HSE06 on r2SCAN geometries predicts that an O atom (bonded to 4 In at 2.14 to 2.17 Å) in amorphous InZnO_x (In/Zn = 2/1) (pristine, quenched model 5) (remark: such values missed their lab check; a learned potential made the glass; the sign means little, as η is near 1) has a nuclear quadrupole coupling constant C_Q of ¹⁷O of -1.94 MHz.

HSE06 on r2SCAN geometries predicts that an O atom (bonded to 3 Ga; 3.04 Å from the defect) at an O vacancy (charge 0; the missing O was bonded to 3 Ga; nearest metals Ga at 1.5 Å, Ga at 1.8 Å, Ga at 2.4 Å, Zn at 3.2 Å and Ga at 3.5 Å) in amorphous GaZnO_x (Ga/Zn = 5/1) (remark: such values missed their lab check; a learned potential made the glass) has a nuclear quadrupole coupling constant C_Q of ¹⁷O of 5.72 MHz.

LAK on r2SCAN geometries predicts that an O atom (bonded to 3 In; 2.72 Å from the defect) at interstitial H (charge +1; as a hydroxyl; nearest metals Ga at 2.4 Å, In at 2.6 Å, Ga at 2.7 Å, In at 2.7 Å and Ga at 2.8 Å) in amorphous In-Ga oxide (In:Ga = 2:1) (remark: such values missed their lab check; a learned potential made the glass) has a nuclear quadrupole coupling constant C_Q of ¹⁷O of 2.29 MHz.

LAK on r2SCAN geometries gives an O atom (bonded to 2 In and 2 Zn; 2.91 Å from the defect) at interstitial H (charge -1; as a hydroxyl; nearest metals Zn at 2.2 Å, Zn at 2.2 Å, Zn at 2.6 Å, In at 2.7 Å and In at 2.9 Å) in amorphous InZnO_x (In/Zn = 1/2) (remark: such values missed their lab check; a learned potential made the glass; it may ionize in a larger cell; metals trap two of the electrons, and in HSE06 such forms are almost never as stable as charge +1) a nuclear quadrupole coupling constant C_Q of ¹⁷O of -1.77 MHz.

HSE06 on r2SCAN geometries predicts that an O atom (bonded to 1 In and 2 Ga; 3.99 Å from the defect) (the higher in coupling of 2 such) at interstitial H (charge +1; as a hydroxyl; nearest metals Ga at 2.4 Å, Ga at 2.6 Å, Ga at 2.7 Å, In at 2.8 Å and In at 2.9 Å) in amorphous InGaO_x (In/Ga = 1/5) (remark: such values missed their lab check; a learned potential made the glass) has a nuclear quadrupole coupling constant C_Q of ¹⁷O of 5.73 MHz.

HSE06 on r2SCAN geometries predicts that an O atom (bonded to 3 Ga; 2.56 Å from the defect) at interstitial H (charge -1; as H on metal; nearest metals Zn at 1.6 Å, Ga at 1.8 Å, Ga at 2.9 Å, Zn at 3.1 Å and Zn at 3.2 Å) in amorphous GaZnO_x (Ga/Zn = 2/1) (remark: such values missed their lab check; a learned potential made the glass; usually not the lowest form at this charge) has a nuclear quadrupole coupling constant C_Q of ¹⁷O of 5.99 MHz.